Compound; Space group; Case; Functional; V/N [Å³/atom]
Al₂Bi₃O₉Ti; P4/mmm; external pressure of 12 GPa; DFT (PBEsol); 10.6
MgO₅Zr₂; Cmcm; under biaxial strain of -1.5% in the (001) plane; MACE-MPA-0 (machine-learned potential); 13.8